DFT results

LDA on r2SCAN+rVV10 geometries predicts that a free-standing (101) slab of tetragonal (P42/nmc) Hf0.5Zr0.5O2 with 5 cation layers (3 NH3 adsorbed on each side of the slab per 45 Å² cell, Hf and Zr on alternating planes, indexed to a 3.6 × 3.6 × 5.2 Å bulk cell) (remark: not checked against measurements) has a bulk energy difference ΔE, parent phase minus monoclinic (P21/c) phase of 84.7 meV per cation.

PBEsol on r2SCAN+rVV10 geometries gives an isolated slab with 4 metal-atom layers built from bulk ferroelectric Pca21 HfO2 in the (011) orientation (bulk P ∥ c, 1×2 cell, 1 × (O²⁻ addition at the +P face, O²⁻ removal at the −P face) per 74 Å² cell, ±P as cut) (remark: not checked against measurements) a bulk energy difference ΔE, parent phase minus monoclinic (P21/c) phase of 60.0 meV per cation.

r2SCAN on r2SCAN+rVV10 geometries gives an isolated slab with 5 metal-atom layers built from bulk ferroelectric Pca21 ZrO2 in the (111) orientation (polar axis [001], F-substituted surfaces, 2 O per 46 Å² on each face exchanged for 2 F apiece) (remark: not checked against measurements) a bulk energy difference ΔE, parent phase minus monoclinic (P21/c) phase of 50.0 meV per cation.